{"compound": "largely disordered Zr3Rh on amorphous Al2O3", "method": "r²SCAN", "remark": "a learned potential made the glass", "work function of the separated electrode [eV]": 3.490, "unrelaxed work of adhesion [J/m^2]": 4.309}
{"compound": "rhombohedral MgTiO3 (0001) with a hexagonal AlB2 (0001) overlayer", "method": "r²SCAN+rVV10", "remark": "this method failed a lab check: work of separation", "interfacial work of separation [J/m^2]": 0.58}
{"compound": "HfMo/amorphous ZrO2", "method": "r²SCAN with HSE06 band edges", "remark": "a learned potential made the glass; doubtful", "φBp [eV]": 4.171}
{"compound": "Nb3Pb on Ge(110)", "method": "r²SCAN with HSE06 band edges", "remark": "this method failed its lab check", "φBn [eV]": 0.53, "φBp [eV]": 0.12}
{"compound": "PtSeS/WSeS vdW heterojunction", "method": "r²SCAN+rVV10 with HSE06 band edges", "remark": "this method failed a lab check: barrier for holes", "valence-band offset (WSeS minus PtSeS) [eV]": 0.780}
{"compound": "Ti (0001)/Sr-terminated SrHfO3 (101) stack", "method": "r²SCAN+rVV10 with HSE06 band edges", "φBn [eV]": 1.27}
{"compound": "Nb (110)/TiAl-terminated Ti3AlN (111) stack", "method": "r²SCAN+rVV10", "interfacial work of separation [J/m^2]": 4.58, "metal–substrate work of adhesion Wa (not exceeding 2σ_metal) [J/m^2]": 4.58, "contact angle (CA) [°]": 32, "equilibrium interfacial distance d0 [Å]": 2.30}
{"compound": "tetragonal AgLaOS (001) with an orthorhombic PtSi (011) overlayer", "method": "r²SCAN+rVV10", "shortest nearest-neighbour distance across the interface [Å]": 2.15}
{"compound": "Pnma GdAlO3(100) on Pnma Sr3SiO(100)", "method": "r²SCAN+rVV10 with HSE06 band edges", "remark": "4f levels left out", "valence-band offset (GdAlO3 minus Sr3SiO) [eV]": -5.00, "conduction-band offset (GdAlO3 minus Sr3SiO) [eV]": 1.16}
{"compound": "largely disordered La3Ru on amorphous HfSiO4 with 7 O/nm² between them", "method": "r²SCAN", "remark": "a learned potential made the glass; this method failed its lab check", "effective gate work function φm,eff [eV]": 3.554}
{"compound": "Fm-3m ThSe(100) on Fm-3m K2S(110)", "method": "r²SCAN+rVV10 with HSE06 band edges", "remark": "this method failed a lab check: a barrier's change between two metals on one substrate", "φBn [eV]": 0.23, "φBp [eV]": 3.13}
{"compound": "CaZrO3/CaHfO3 heterojunction, coherently strained to (001)-oriented CaZrO3", "method": "a dielectric-dependent hybrid with spin–orbit coupling", "remark": "this method failed a lab check: barrier for electrons", "conduction-band offset (CaHfO3 minus CaZrO3) [eV]": 0.571}